Calculated properties

Within DFT (PBEsol), zirconium incorporated on the titanium sublattice (Zr_Ti) in MnSe4TiV [P1, no. 1] (site fraction 1/4) (remark: doubtful: it relaxed to a cell whose proportions differ from the given one's by over 8%) is found to have an electronic density of states near the Fermi level (within about 0.4 eV) of 0.501 states/eV per atom, a total magnetic moment per cell of 0.056 μB and a largest local spin magnetic moment μ_spin of 3.784 μB.

Within hybrid DFT (HSE06), lutetium incorporated on the scandium sublattice (Lu_Sc) (4-fold site) in SbSc5Si2 [Fmmm, no. 69] (site fraction 1/20) is found to have an electronic density of states near the Fermi level (within about 0.4 eV) of 0.828 states/eV per atom.

Ag5Al7 [Pm] was studied in MS-B86bl, where its electronic density of states near the Fermi level (within about 0.4 eV) equals 0.286 states/eV per atom.

In substituting for V in A15 V3Sn [Pm-3n] (1 in 24) was studied in r2SCAN+SOC, where its electronic density of states near the Fermi level (within about 0.4 eV) equals 0.984 states/eV per atom.

BaSb2SnZn [Cc, no. 9] was studied in hybrid DFT (HSE06), where its electronic density of states near the Fermi level (within about 0.4 eV) equals 0.098 states/eV per atom.

Bi substituting for Se (site 3 of 7) in Ta2W2SSe7 [P3m1] (1 in 21) was studied in optB88-vdW, where its electronic density of states near the Fermi level (within about 0.4 eV) equals 0.499 states/eV per atom.

Within hybrid DFT (HSE06), Zn substituting for Co (next to 2 Co and 10 Cu) in Co2PtCu5 [Cmmm] (1 in 8) is found to have an electronic density of states near the Fermi level (within about 0.4 eV) of 0.255 states/eV per atom, a spin polarization ratio near the Fermi energy of -14.75 % and a largest local spin magnetic moment μ_spin of 2.422 μB.

Zirconium incorporated on the titanium sublattice (Zr_Ti) (next to 3 Al, 12 Mn and 1 Ti) in AlMn8Ti3 [P3m1, no. 156] (site fraction 1/9) was studied in DFT-LDA, where its electronic density of states near the Fermi level (within about 0.4 eV) equals 1.183 states/eV per atom.

Within rMS-RPBEl, CoGeSc2Si [C2/m, no. 12] is found to have an electronic density of states near the Fermi level (within about 0.4 eV) of 0.613 states/eV per atom.

A neutral nitrogen vacancy defect (Vac_N) (next to 2 Hf, 2 Ti and 2 Zr) in Hf3N6Ti2Zr [P1, no. 1] (36-atom supercell) was studied in DFT (r2SCAN), where its electronic density of states near the Fermi level (within about 0.4 eV) equals 0.373 states/eV per atom.

A neutral calcium vacancy defect (Vac_Ca) in CaIrRuSi2 [I-4m2, no. 119] (25-atom supercell) was studied in r2SCAN+SOC, where its electronic density of states near the Fermi level (within about 0.4 eV) equals 0.392 states/eV per atom.

Within r2SCAN+SOC, C substituting for N (site 2 of 3) in ScHf5N5 [P-1] (1 in 15) is found to have an electronic density of states near the Fermi level (within about 0.4 eV) of 0.302 states/eV per atom.